First-principles data

Ag<sub>2</sub>HfNa<sub>2</sub>Te<sub>4</sub> [C2/m]
functional: r²SCAN+rVV10
4d-projected electron count per Ag site in the occupied bands: 9.9
occupied Ag 4d band centre relative to E<sub>F</sub>: -4.78 eV
5d-projected electron count per Hf site in the occupied bands: 2.7
5s-projected electron count per Te site in the occupied bands: 1.8
occupied Te 5s band centre relative to E<sub>F</sub>: -11.56 eV
5p-projected electron count per Te site in the occupied bands: 4.8